First-principles data

PW91 gives Fe2RuPd2Ni3 (Pmm2) (-0.75% biaxial strain in the (010) plane) a net magnetization of 1.21 μB per atom. HSE06@PBE predicts that Na2O (Fm-3m) (+1.5% shear strain between [001] and [110]) has a calculated direct gap E_g,dir of 3.496 eV.